Calculated properties

We ran a mean-field microkinetic model on rev-vdW-DF2 (worse than guessing on published processes) on plasma-free ALD of Mo metal on Mo(111) by successive pulses of MoO2Br2, O2 and H2 (doses: 10 Pa for 2 s then 100 Pa for 10 s then 100 Pa for 10 s, with 5 s purges) (remark: this model missed its lab check; a real surface may go on oxidising; saturation is unsure, as dense layers rebuild the surface; by-products leave only because the model's crowding weakens their binding; self-limited growth) and found that its net growth per cycle (GPC) of Mo at 400 °C is 1.1 atoms/nm².
When the thermal ALD cycle MoBr4 → purge → SiH3N(CH3)2 → purge for Mo5Si3 on the Si-terminated (110) surface of Mo5Si3 (doses: 10 Pa for 2 s then 100 Pa for 10 s, with 5 s purges) is calculated with a mean-field microkinetic model on RPBE//rev-vdW-DF2 (worse than guessing on published processes) (remark: this model missed its lab check; growth from the precursor alone may be false; some by-products' volatility is assumed; self-limited growth, off the film's composition), the net growth per cycle (GPC) of Mo at 300 °C is 3.1 atoms/nm² and the net growth per cycle (GPC) of Si at 300 °C is 6.2 atoms/nm².
When thermal ALD MoSi2 grown on Si-terminated (10-11) hexagonal MoSi2 with MoO2Br2, SiHCl3 and H2 dosed in that order (doses: 10 Pa for 2 s then 100 Pa for 10 s then 100 Pa for 10 s, with 5 s purges) is calculated with a mean-field microkinetic model on RPBE//rev-vdW-DF2 (worse than guessing on published processes) (remark: this model missed its lab check; some by-products' volatility is assumed; saturation is unsure, as dense layers rebuild the surface; no growth of MoSi2, with solid SiO2 favoured; that may be false, as this functional puts deposition too far uphill), the net growth per cycle (GPC) of Mo at 100 °C is 0.00 atoms/nm², the net growth per cycle (GPC) of Si at 100 °C is 0.00 atoms/nm², the net growth per cycle (GPC) of Mo at 200 °C is 0.00 atoms/nm², the net growth per cycle (GPC) of Si at 200 °C is 0.00 atoms/nm², the net growth per cycle (GPC) of Mo at 300 °C is 0.00 atoms/nm² and the net growth per cycle (GPC) of Si at 300 °C is 0.00 atoms/nm².